HSEsol run on Cs₂PdBr₅ (P4/mmm) finished: formation energy from the elements = -1.24 eV per atom
r2SCAN meta-GGA run on LiMgCo₄ (F4̄3m) finished: formation energy from the elements = 0.10 eV per atom
r2SCAN meta-GGA run on CaYRu₂O₆ (Imm2) finished: formation energy from the elements = -2.20 eV per atom
HSE06 hybrid DFT run on NaYSi2O4(OH)4 (P1) finished: formation energy from the elements = -2.25 eV per atom
DFT (PBE) run on LuBi2O4Br (P4/mmm) finished: formation energy from the elements = -1.94 eV per atom
r2SCAN+U run on Li₄Co₃CrO₈ (P3̄m1) finished: formation energy from the elements = -1.84 eV per atom
r2SCAN meta-GGA run on NaLi₂Ba₃F₉ (P6₃/mmc) finished: formation energy from the elements = -3.73 eV per atom
DFT (PBE) run on CsLiF₂ (C2/c) finished: formation energy from the elements = -2.80 eV per atom
HSE06 hybrid DFT run on KBa₃MgSb₃ (Pm) finished: formation energy from the elements = -0.97 eV per atom
r2SCAN+rVV10 run on Zn₂GeSe₄ (I4̄2m) finished: formation energy from the elements = -0.60 eV per atom
DFT (PBE) run on Rb₂ZrS₃ (Cmcm) finished: formation energy from the elements = -1.51 eV per atom
r2SCAN+rVV10 run on CuHg₂AsSe₄ (Cm) finished: formation energy from the elements = -0.18 eV per atom
r2SCAN+rVV10 run on Cs₂AgICl₆ (I4/mmm) finished: formation energy from the elements = -1.27 eV per atom
r2SCAN meta-GGA run on NiIrO₃ (P1̄) finished: formation energy from the elements = -0.92 eV per atom
HSE06 hybrid DFT run on Rb₄ScCr₂F₁₂ (I4₁md) finished: formation energy from the elements = -3.21 eV per atom
HSE06 hybrid DFT run on ZnAl₂O₄ spinel (Fd3̄m) finished: formation energy from the elements = -2.76 eV per atom; vs measured: formation enthalpy = -493.6 kcal/mol (gahnite, 298 K)
DFT (PBEsol) run on TiFeP (Pnma) finished: formation energy from the elements = -1.19 eV per atom
r2SCAN meta-GGA run on Zr₂AlSi (I4₁md) finished: formation energy from the elements = -0.78 eV per atom
r2SCAN meta-GGA run on NaLiMgO2 (P3m1) finished: formation energy from the elements = -2.15 eV per atom
DFT (PBE) run on FeNi₃BeSi₃ (R3) finished: formation energy from the elements = -0.54 eV per atom
r2SCAN meta-GGA run on RhBiSb (P2₁/c) finished: formation energy from the elements = -0.37 eV per atom
r2SCAN+rVV10 run on CsPbAs (R3m) finished: formation energy from the elements = -0.48 eV per atom
DFT (PBE) run on CsBC₂O₆ (Cc) finished: formation energy from the elements = -1.74 eV per atom
r2SCAN meta-GGA run on Al2SiO4F2 (Cm) finished: formation energy from the elements = -3.38 eV per atom; vs measured: Al2SiO4F2 (fluor-topaz): formation enthalpy = -737.2 kcal/mol
r2SCAN+rVV10 run on Hg₃Mn₂Te₂Cl₆ (P3̄m1) finished: formation energy from the elements = -1.06 eV per atom
r2SCAN meta-GGA run on SrPa2O6 (C2/m) finished: formation energy from the elements = -3.87 eV per atom
r2SCAN meta-GGA run on Ga₄(BO₃)₃F₃ (P2) finished: formation energy from the elements = -2.45 eV per atom
r2SCAN+rVV10 run on K₂Te₇ (R3̄) finished: formation energy from the elements = -0.45 eV per atom
r2SCAN+rVV10 run on NaFeWO5 (P212121) finished: formation energy from the elements = -2.06 eV per atom
r2SCAN meta-GGA run on CeCo₉Si₄ (I4/mcm) finished: formation energy from the elements = -0.39 eV per atom
r2SCAN+rVV10 run on Pb₁₀Si₆O₂₁Cl₂ (P6₃/m) finished: formation energy from the elements = -2.16 eV per atom
r2SCAN+rVV10 run on HgZn₂Cl₆ (C2/m) finished: formation energy from the elements = -1.18 eV per atom